DFT results

r²SCAN run on MgAl₂O₄ spinel, Sr_Mg center finished: Bader charge of the Sr atom (defect charge 0) = 1.55 e